Computed values

With DFT-r2SCAN, we obtain for HfLa2N2S2 (I4/mmm) a volume of 19.0 Å³ per atom.
Calculations on YZrNi4Ga2 (P-6m2) with DFT-r2SCAN yield a colour CIELAB (L*) of 75, a colour CIELAB (a*) of 0.00, a colour CIELAB (b*) of 2 and a colour CIELAB (C*) of 2.
With r2SCAN+rVV10 shifted to the HSE06 gap, we obtain for Ra(OH)Br·2H2O (P4/nmm) an onset of direct absorption at 1 per μm of 6.27 eV, a theoretical onset above band gap of 0.09 eV, an onset of direct absorption at 10 per μm of 7.18 eV, a direct absorption at 589 nm of 0.00 per μm and an efficiency of an ideal solar cell 0.5 μm thick by direct absorption of 0.0 %.
With r2SCAN+rVV10, we obtain for C12H9FOS2 (P2_1) a hole mass (along b) of 5.9 m_e, a hole mass (at 5° from a) of 13 m_e and a hole mass (at 5° from the normal to the ab plane) of 30 m_e.
Calculations on As2Be2Ca (P-3m1) with DFT-r2SCAN yield an elastic constant (C11) of 164 GPa, an elastic constant (C12) of 30.0 GPa, an elastic constant (C13) of 33.7 GPa, an elastic constant (C33) of 155 GPa, an elastic constant (C44) of 45.1 GPa and an elastic constant (C14) of 13.4 GPa.
With r2SCAN+rVV10, we obtain for Sc2Te3 (P-31c) an electron mass (in the ab plane) of 0.86 m_e and an electron mass (along c) of 3.1 m_e.
With r2SCAN+rVV10, we obtain for C5H8NO4Tl (P2_1) an electron effective mass of 1.50 electron masses.
With DFT-r2SCAN, we obtain for Au2BaMg2 (I4/mmm) a nearest neighbours (Mg–Au) of 2.77 Å and a nearest neighbours (Ba–Au) of 3.51 Å.
With DFT-r2SCAN, we obtain for Ir3MnNp2 (R-3m) a theoretical band gap of 0.00 eV.
Calculations on Pu3Rb3Se8Tl (R-3m) with r2SCAN+rVV10 yield a spin polarisation of current of -47 %.
With DFT-r2SCAN, we obtain for AsF6KRb2 (Fm-3m) a nearest neighbours (As–F) of 2.05 Å, a nearest neighbours (K–F) of 2.49 Å and a nearest neighbours (Rb–F) of 3.22 Å.
With DFT-r2SCAN, we obtain for GaLaRh2 (R-3m) an interband ε2 (0.5 eV) of 36, an interband ε2 (0.75 eV) of 45, an interband ε2 (1 eV) of 36, an interband ε2 (1.25 eV) of 33, an interband ε2 (1.5 eV) of 29 and an interband ε2 (2 eV) of 23.